Calculated properties

crystal & theory & remark & reaction enthalpy at 298 K [eV] \\
\hline
reaction CuI(g) → Cu(s) + 1/2 I2(g) & ωB97M-V with measured sublimation enthalpies & this method missed its lab check & -1.33 \\
reaction TiF4(g) + 3/2 Si2H6(g) → TiSi2(s) + SiF4(g) + 9/2 H2(g) & ωB97M(2) with measured sublimation enthalpies and rev-vdW-DF2's formation energy of the solid & the same calculation in ωB97M-V missed its lab check & -2.58 \\
the reaction 5 MoF5(g) + 34/3 SiH3CH3(g) → Mo5Si3(s) + 25/3 SiF3CH3(g) + 31/2 H2(g) + 3 CH4(g) & CCSD(T) with measured sublimation enthalpies and rev-vdW-DF2's formation energy of the solid & - & -46.08 \\